Calculated properties

At the BLYP level, Sn3Ge5S8 (space group Cm) (Cm order with 38% unlike pairs) (remark: doubtful: it includes the strain energy of another functional's geometry) shows a total energy minus that of the Cm configuration in which 25% of pairs are unlike of 1.638 meV per atom.